[DFT-PBEsol] OH-terminated α-cristobalite SiO2(101) with 4.9 single Si-OH groups per nm², band of the bend of OH bonded to Hf and Si (one mode per cell) at the reacting site after the step Hf-O-H* + ZrCl4 → Hf-O-ZrCl3* + HCl (earlier: HfCl4 binds at O-H and loses Cl as HCl, then H2O replaces the grafted group's Cl with OH, releasing HCl (three times)), 1.6 nm² surface cell (remark: such values missed their lab check in r2SCAN+rVV10; the product may have lower forms): harmonic frequency = 1058 cm^-1
[DFT-PBEsol] Si(100)-(2×1), with one NH2 and one H on each dimer, and every NH2 on the same side of the row, band of the antisymmetric C-H stretch of CH3 bonded to Si (6 modes per cell) at the reacting site after the step N-H* + SiMe3(NMe2) → N-SiMe3* + HNMe2, 1.2 nm² cell (remark: the product may have lower forms): mean harmonic wavenumber weighted by IR intensity = 3030 cm^-1
[r²SCAN+rVV10] H–Ge(100)(2×1) with one Ge–H bond per dimer atom, band of the symmetric Hf-N stretch of N bonded to two C and Hf (mixed with the rock of CH3 bonded to N; one mode per cell) at the reacting site after the step Ge-H* + Hf(NMe2)4 → Ge-Hf(NMe2)3* + HNMe2, 1.3 nm² surface cell (remark: the product may have lower forms): harmonic frequency = 541 cm^-1, harmonic frequency ω of the deuterated analog (D for H) = 480 cm^-1
[RPBE at r²SCAN's lattice] 4H-SiC (P6_3mc), (H(i)–O(C)) defect complex, 4H polytype, charge +1, C1 symmetry, local vibrational mode: the highest of 4, mainly a stretch of Si-H (remark: the structure may be metastable in r2SCAN; rough, as the stretch pulls hard on its neighbours): harmonic vibrational frequency = 2081 cm^-1
[RPBE at r²SCAN's lattice] monoclinic HfO2 (P2_1/c), (Ti(Hf)–Si(Hf)) defect complex, charge 0, C1 symmetry, local vibrational mode: the 2nd highest of 2, mainly a stretch of O-Si (remark: its lab check passed, but had no case like this; may lie within the host's longitudinal optical band): harmonic vibrational frequency = 827 cm^-1
[r²SCAN+rVV10] β-Si3N4(0001) (NH2: 6.0 nm⁻², NH: 6.0 nm⁻²), band of the bend of NH bonded to two Si (mixed with the Si-N stretch of NH2 bonded to Si; the 3rd highest in wavenumber of 4 such; one mode per cell) at the reacting site after the step N-HfCl3* + NH3 → N-HfCl2(NH2)* + HCl (earlier: HfCl4 binds at N-H and loses Cl as HCl), 1.5 nm² surface cell (remark: such values missed their lab check in r2SCAN+rVV10; the product may have lower forms): harmonic frequency = 828 cm^-1
[ωB97X-D3(BJ)] gaseous MnBr2⁻, quintet, anion of: manganese dibromide: ω_1 (harmonic, 4 modes in ascending order) = 73 cm^-1, ω_2 (harmonic, 4 modes in ascending order) = 73 cm^-1, ω_3 (harmonic, 4 modes in ascending order) = 174 cm^-1, ω_4 (harmonic, 4 modes in ascending order) = 326 cm^-1
[ωB97X-D3(BJ)] gaseous MnOCl2, name: dichlorooxomanganese: ω_1 (harmonic, 6 modes in ascending order) = 114 cm^-1, ω_2 (harmonic, 6 modes in ascending order) = 119 cm^-1, ω_3 (harmonic, 6 modes in ascending order) = 224 cm^-1, ω_4 (harmonic, 6 modes in ascending order) = 405 cm^-1, ω_5 (harmonic, 6 modes in ascending order) = 517 cm^-1, ω_6 (harmonic, 6 modes in ascending order) = 976 cm^-1
[HSE06 at r²SCAN's lattice] monoclinic ZrO2, point defect N(i), charge +3, C1 symmetry, local vibrational mode: the 3rd highest of 3 (remark: its lab check passed, but had no case like this): harmonic vibrational frequency = 911 cm^-1
[PBEsol at r²SCAN's lattice] wurtzite GaN (P6_3mc), point defect P(Ga), charge +2, C3v symmetry, local vibrational mode: the highest of 5, 2-fold degenerate: harmonic vibrational frequency = 785 cm^-1
[DFT-r2SCAN] monoclinic Ga2O3, point defect N(O), charge -1, at a 4-fold site of O, Cs symmetry, local vibrational mode: the only one, mainly a stretch of Ga-N (remark: its lab check passed, but had no case like this; may lie within the host's longitudinal optical band): harmonic vibrational frequency = 846 cm^-1, ν̃_harm (¹⁴N → ¹⁵N at the defect's N) = 826 cm^-1, ω_harm (¹⁶O → ¹⁸O at a nearby O) = 842 cm^-1
[r²SCAN+rVV10] hydroxyl-bearing (111) face of In2O3 (bixbyite structure) with 3.4 OH per nm² in bridging sites, band of the O-H stretch of OH bonded to three In (3 modes per cell) at the reacting site before the step O-H* + HfCl4 → O-HfCl3* + HCl, 1.8 nm² surface cell (remark: such values missed their lab check in r2SCAN+rVV10): mean harmonic wavenumber weighted by IR intensity = 3784 cm^-1, Morse-estimated fundamental ν01 = 3598 cm^-1, harmonic frequency ω of the deuterated analog (D for H) = 2755 cm^-1
[rev-vdW-DF2] hydroxylated alpha-Al2O3 (0001) carrying 15.3 × 10¹⁴ bridging OH/cm², band of the O-H stretch of weakly hydrogen-bonded OH bonded to two Al (the higher in wavenumber of 2 such; 2 modes per cell) at the reacting site after the step O-H* + MoOCl4 → O-MoOCl3* + HCl, 1.4 nm² surface cell (remark: such values missed their lab check in r2SCAN+rVV10; the product may have lower forms): mean harmonic wavenumber weighted by IR intensity = 3562 cm^-1
[ωB97X-D3(BJ)] gaseous PO(OH)⁻, doublet, anion of: hydroxooxophosphorus: ω_1 (harmonic, 6 modes in ascending order) = 250 cm^-1, ω_2 (harmonic, 6 modes in ascending order) = 360 cm^-1, ω_3 (harmonic, 6 modes in ascending order) = 673 cm^-1, ω_4 (harmonic, 6 modes in ascending order) = 978 cm^-1, ω_5 (harmonic, 6 modes in ascending order) = 1102 cm^-1, ω_6 (harmonic, 6 modes in ascending order) = 3815 cm^-1
[HSE06 at r²SCAN's lattice] ordered Hf0.5Zr0.5O2 (Pc), (H(i)–Ga(Hf)) defect complex, polar orthorhombic phase, Hf and Zr in alternate (001) planes, charge -2, C1 symmetry, local vibrational mode: the highest of 3 (remark: the structure may be metastable in r2SCAN): harmonic vibrational frequency = 1532 cm^-1
[ωB97X-D3(BJ)] gaseous ICl2⁺, singlet, cation of: iodine dichloride: ω_1 (harmonic, 3 modes in ascending order) = 145 cm^-1, ω_2 (harmonic, 3 modes in ascending order) = 435 cm^-1, ω_3 (harmonic, 3 modes in ascending order) = 440 cm^-1
[rev-vdW-DF2] NH2/NH3-terminated AlN(0001) (3:1 ratio, all surface Al atoms capped), band of the wag of NH2 bonded to Al (mixed with the torsion of NH2 bonded to Al; motion of the slab's own bonds; the 3rd highest in wavenumber of 3 such; 6 modes per cell), 1.0 nm² surface cell (remark: the slab has an unscreened polarization field): mean harmonic wavenumber weighted by IR intensity = 571 cm^-1
[ωB97X-D3(BJ)] gaseous Ge(OH), name: hydroxogermanium: ω_1 (harmonic, 3 modes in ascending order) = 702 cm^-1, ω_2 (harmonic, 3 modes in ascending order) = 793 cm^-1, ω_3 (harmonic, 3 modes in ascending order) = 3869 cm^-1
[DFT-PBEsol] adsorbate-free Ru(0001), band of the antisymmetric N-C stretch of CH3 bonded to N (mixed with the skeletal bend at Hf bonded to three N and three Ru; one mode per cell) at the reacting site after the step Hf(NMe2)4 → Hf(NMe2)3* + NMe2*, 1.0 nm² surface cell (remark: such values missed their lab check in r2SCAN+rVV10; the product may have lower forms): harmonic frequency = 1173 cm^-1
[PBEsol at r²SCAN's lattice] InGaZnO4 (P2/m), (N(O)–N(O)) defect complex, Ga and Zn ordered in rows, charge +1, Ci but nearly C2h symmetry, local vibrational mode: the 3rd highest of 3 found about its light atoms (remark: its lab check passed, but had no case like this; the defect has a further local mode, which wasn't calculated): harmonic vibrational frequency = 722 cm^-1
[ωB97X-D3(BJ)] gaseous TeO(OH), name: hydroxooxotellurium: ω_1 (harmonic, 6 modes in ascending order) = 227 cm^-1, ω_2 (harmonic, 6 modes in ascending order) = 240 cm^-1, ω_3 (harmonic, 6 modes in ascending order) = 646 cm^-1, ω_4 (harmonic, 6 modes in ascending order) = 888 cm^-1, ω_5 (harmonic, 6 modes in ascending order) = 950 cm^-1, ω_6 (harmonic, 6 modes in ascending order) = 3818 cm^-1